Q: What does PBEsol ΔSCF on r2SCAN+rVV10 geometries give for a surface Mo atom (bonded to H, 2 O and 10 Mo; 1.1 Å below the adsorbate-free surface's top heavy atom) beside adsorbed atomic H on Mo(110)-(2×1)-O (θ = 1/2, 3-fold hollow sites) (0.89 nm⁻² coverage)?
A: The Fermi-referenced Mo 3d5/2 XPS binding energy calibrated to a single measured peak is 228.26 eV and the ΔBE(Mo 3d5/2) vs. the substrate peak is 0.36 eV.